{"compound": "CGeTi2 MAX phase", "space_group": "No. 194", "system": "ε_[0001] = +1%, uniaxial", "method": "r2SCAN", "remark": "doubtful", "D(E) averaged from about 0.2 eV below to about 0.2 eV above EF [states/eV per atom]": 0.396}
{"compound": "ordered Sn0.5Ge0.5Se", "space_group": "No. 31", "method": "HSE06@PBE", "calculated energy band gap [eV]": 0.84}
{"compound": "Fe7Ni", "space_group": "No. 12", "method": "PBE", "formation enthalpy [eV/atom]": 0.01}
{"compound": "CeNi4Zr", "space_group": "No. 216", "system": "ε_[111] = +2%, uniaxial", "method": "LDA", "volume [Å³/atom]": 13.8}